{"formula": "Fm-3m platinum(111) deposited on R-3m NaRhO2(0001), fit 2", "xc": "r2SCAN+rVV10 with HSE06 band edges", "remark": "this method failed a lab check: a barrier's change between two metals on one substrate", "n-type Schottky barrier [eV]": 2.08, "p-type Schottky barrier [eV]": 1.17}
{"formula": "C2/c Rb2PaF7(001) on P2/c ScTaO4(11-1)", "xc": "r2SCAN+rVV10", "work of separation (WoS) [J m-2]": 1.19, "minimum interfacial distance [Å]": 2.05, "potential step due to the interface dipole [eV]": -1.15}
{"formula": "Fm-3m copper(100)/Fm-3m lithium fluoride (100) interface", "xc": "r2SCAN+rVV10", "minimum interfacial distance [Å]": 2.66, "potential step due to the interface dipole [eV]": 0.986}
{"formula": "Fd-3m silicon(110) with a C2/m zinc metavanadate (001) overlayer, fit 2", "xc": "r2SCAN+rVV10 with HSE06 band edges", "band offset VBM(ZnV2O6) − VBM(Si) [eV]": -2.32, "band offset CBM(ZnV2O6) − CBM(Si) [eV]": 0.146}
{"formula": "hexagonal Zr2GeTe", "sg": "P6_3/mmc", "xc": "r2SCAN", "cell volume per atom [Å³/atom]": 22.7}
{"formula": "Cmcm V2B3(010) on Fd-3m ZnGa2O4(100)", "xc": "r2SCAN+rVV10 with HSE06 band edges", "remark": "this method failed a lab check: a barrier's change between two metals on one substrate", "n-type Schottky barrier [eV]": 1.54, "p-type Schottky barrier [eV]": 2.88}
{"formula": "Fm-3m Co2FeAl(111) on P-3m1 La2O3(01-11), fit 2", "xc": "r2SCAN+rVV10 with HSE06 band edges", "remark": "this method failed a lab check: a barrier's change between two metals on one substrate", "n-type Schottky barrier [eV]": 1.58, "p-type Schottky barrier [eV]": 3.69}
{"formula": "I4/mmm Y2BiO2(101)/C2/c bismuth vanadate (010) interface", "xc": "r2SCAN+rVV10", "remark": "this method failed a lab check: work of separation", "work of separation (WoS) [J m-2]": 1.26}